DFT results

| compound | symmetry | case | theory | remark | result |
|---|---|---|---|---|---|
| Al3Ir | P63/mmc | free-standing 0.21 nm thick (11-20) film, 1 atomic layer, 300 K, current along [1-100] | PBEsol on rescaled r2SCAN geometries | not checked against measurements; partly reconstructed from the ideal cut | ballistic conductance per unit width for a Fermi level shift of -0.2 eV 1.78 G₀/nm; ballistic conductance per unit width for a Fermi level shift of -0.1 eV 2.87 G₀/nm; ballistic conductance per unit width for a Fermi level shift of +0.1 eV 2.12 G₀/nm; ballistic conductance per unit width for a Fermi level shift of +0.2 eV 2.04 G₀/nm |
| TaC | No. 225 | freestanding 2.97 nm (111) film, 23 atomic layers, Ta-terminated on both sides, T = 300 K, transport along [10-1] | PBEsol + non-self-consistent spin-orbit coupling on rescaled r2SCAN geometries | not checked against measurements | ballistic conductance per unit width for a Fermi level shift of -0.2 eV 22.8 G₀/nm; ballistic conductance per unit width for a Fermi level shift of -0.1 eV 22.6 G₀/nm; ballistic conductance per unit width for a Fermi level shift of +0.1 eV 20.8 G₀/nm; ballistic conductance per unit width for a Fermi level shift of +0.2 eV 23.9 G₀/nm |
| Ru2Al3 | No. 139 | freestanding 0.65 nm (110) film, at 300 K, for charge transport in the [1-1-1] direction in a slab of 3 atomic planes | PBEsol + non-self-consistent spin-orbit coupling on rescaled r2SCAN geometries | not checked against measurements | width-normalized ballistic conductance 4.50 G₀/nm; ballistic conductance per unit area 0.535 ×10¹⁵ S/m²; ballistic conductance per unit area normalised by its bulk value 1.68; conductivity relative to bulk at the same constant relaxation time 1.44 |
| MoP | No. 187 | freestanding 0.65 nm (11-20) film, 4 atomic layers thick, top surface covered by an ordered chlorine overlayer at 5.6 atoms nm⁻², T = 300 K, current ∥ [0001] | r2SCAN meta-GGA | not checked against measurements; magnetic here, unlike the bulk, perhaps spuriously; functionals differ widely on its moments; the adsorbed atoms are so close that they probably repel and overlap | ballistic conductance per unit width for a Fermi level shift of -0.2 eV 4.30 G₀/nm; ballistic conductance per unit width for a Fermi level shift of -0.1 eV 4.01 G₀/nm; ballistic conductance per unit width for a Fermi level shift of +0.1 eV 3.85 G₀/nm; ballistic conductance per unit width for a Fermi level shift of +0.2 eV 4.24 G₀/nm |
| Os2Al3 | No. 139 | freestanding 0.88 nm (110) film, at 300 K, for charge transport in the [1-10] direction in a slab of 4 atomic planes | PBEsol + non-self-consistent spin-orbit coupling on rescaled r2SCAN geometries | not checked against measurements | width-normalized ballistic conductance 6.26 G₀/nm; ballistic conductance per unit area 0.552 ×10¹⁵ S/m²; ballistic conductance per unit area normalised by its bulk value 0.996; conductivity relative to bulk at the same constant relaxation time 0.474 |
| ZrSi2 | No. 63 | freestanding 0.99 nm (010) film, [100] transport at 300 K, 6 atomic layers, two Si-terminated surfaces with an as-cut outer Si–Zr interlayer distance of 2.14 Å | PBEsol on rescaled r2SCAN geometries | not checked against measurements | width-normalized ballistic conductance 11.5 G₀/nm; ballistic conductance per unit area 0.906 ×10¹⁵ S/m²; ballistic conductance per unit area normalised by its bulk value 2.66; conductivity relative to bulk at the same constant relaxation time 1.62 |
| TaN | Fm-3m | free-standing 0.66 nm thick (100) film, 3 atomic layers, 300 K, current along [011] | r2SCAN meta-GGA | not checked against measurements | width-normalized ballistic conductance 15.1 G₀/nm; ballistic conductance per unit area 1.77 ×10¹⁵ S/m²; ballistic conductance per unit area normalised by its bulk value 1.08; conductivity relative to bulk at the same constant relaxation time 0.775 |
| PtAl | No. 198 | freestanding 4.88 nm (100) film, 40-atomic-layer slab, Al/Pt termination on both sides, each cleaved 0.92 Å above the next Al/Pt layer, in-plane current along the more conductive <100> direction at 300 K | RPBE on rescaled r2SCAN geometries | not checked against measurements | ballistic conductance per unit width for a Fermi level shift of -0.2 eV 20.7 G₀/nm; ballistic conductance per unit width for a Fermi level shift of -0.1 eV 15.9 G₀/nm; ballistic conductance per unit width for a Fermi level shift of +0.1 eV 10.8 G₀/nm; ballistic conductance per unit width for a Fermi level shift of +0.2 eV 11.8 G₀/nm |
| HfSi2 | No. 63 | freestanding 3.16 nm (010) film, [001] transport at 300 K, 21 atomic layers, two Si-terminated surfaces with an as-cut outer Si–Hf interlayer distance of 2.10 Å | PBEsol on rescaled r2SCAN geometries | not checked against measurements | ballistic conductance per unit width for a Fermi level shift of -0.2 eV 18.2 G₀/nm; ballistic conductance per unit width for a Fermi level shift of -0.1 eV 17.4 G₀/nm; ballistic conductance per unit width for a Fermi level shift of +0.1 eV 16.9 G₀/nm; ballistic conductance per unit width for a Fermi level shift of +0.2 eV 18.4 G₀/nm |
| TaP | No. 109 | freestanding 1.14 nm (001) film, thickness: 8 atomic layers, termination: asymmetric (Ta on top), top-side adsorbate: ordered Cl at 9 atoms/nm², temperature: 300 K, transport axis: in-plane <100> with the lower conductance | PBEsol + non-self-consistent spin-orbit coupling on rescaled r2SCAN geometries | not checked against measurements | ballistic conductance per unit width for a Fermi level shift of -0.2 eV 5.03 G₀/nm; ballistic conductance per unit width for a Fermi level shift of -0.1 eV 4.56 G₀/nm; ballistic conductance per unit width for a Fermi level shift of +0.1 eV 2.80 G₀/nm; ballistic conductance per unit width for a Fermi level shift of +0.2 eV 2.16 G₀/nm |
| Cu2Al3 | P-3m1 | free-standing 1 nm thick (0001) film, 10 atomic layers, both faces Al-terminated and cut 0.95 Å above the next Cu layer, 300 K, current along [11-20] | PBEsol on rescaled r2SCAN geometries | not checked against measurements | width-normalized ballistic conductance 10.5 G₀/nm; ballistic conductance per unit area 0.814 ×10¹⁵ S/m²; ballistic conductance per unit area normalised by its bulk value 1.40; conductivity relative to bulk at the same constant relaxation time 1.18 |
| ScAl | No. 221 | freestanding 1.18 nm (100) film, 7 atomic layers, Al-terminated on both sides, T = 300 K, transport along [010] | r2SCAN meta-GGA | not checked against measurements | ballistic conductance per unit width for a Fermi level shift of -0.2 eV 6.25 G₀/nm; ballistic conductance per unit width for a Fermi level shift of -0.1 eV 5.79 G₀/nm; ballistic conductance per unit width for a Fermi level shift of +0.1 eV 5.28 G₀/nm; ballistic conductance per unit width for a Fermi level shift of +0.2 eV 5.34 G₀/nm |
| TiSi2 | Fddd | free-standing 3.09 nm thick (010) film, with a the shortest axis and c the longest, 45 atomic layers, both faces Si-terminated and cut 0.72 Å above the next Ti layer, 300 K, current along [100] | r2SCAN meta-GGA | not checked against measurements | ballistic conductance per unit width for a Fermi level shift of -0.2 eV 26.4 G₀/nm; ballistic conductance per unit width for a Fermi level shift of -0.1 eV 25.8 G₀/nm; ballistic conductance per unit width for a Fermi level shift of +0.1 eV 21.6 G₀/nm; ballistic conductance per unit width for a Fermi level shift of +0.2 eV 19.5 G₀/nm |